Simulation summary

Mg3Pd3Zn2 (space group Immm), (013) surface | DFT (r2SCAN) | workfunction: 3.34 eV
Cr5Si (space group P-3m1), (11-20) surface, no spin | DFT (PBEsol) | workfunction: 4.96 eV
intermetallic TaVW (101) (space group P4/nmm, No. 129) | DFT (r2SCAN) | workfunction: 4.21 eV
intermetallic UCoGa (20-21) (space group P-62m, No. 189) | DFT (r2SCAN) | workfunction: 3.58 eV
lanthanum iridium germanide (LaIrGe3) (space group I4mm, No. 107), (100) slab | DFT (r2SCAN) | workfunction: 4.11 eV
HfZrAg2Ga2 (space group P-6m2), (11-20) surface | DFT (r2SCAN) | workfunction: 4.43 eV
intermetallic Hf2Ti3Ga4 (100) (space group Cmcm, No. 63) | DFT (r2SCAN) | workfunction: 4.56 eV
intermetallic Ca3Cu3Ga8 (012) (space group Immm, No. 71) | DFT (r2SCAN) | workfunction: 3.71 eV
intermetallic Re3Fe (111) (space group I4/mmm, No. 139) | DFT (r2SCAN) | workfunction: 4.77 eV
barium tungsten oxide (BaW2O6) (space group Cmcm, No. 63), (120) slab | DFT (r2SCAN) | workfunction: 2.81 eV
Nb6Mo5Os (space group Immm), (121) surface | DFT (r2SCAN) | workfunction: 4.09 eV
La4Ge5Si2 (112) (space group P2/m, No. 10) | DFT (r2SCAN) | workfunction: 3.44 eV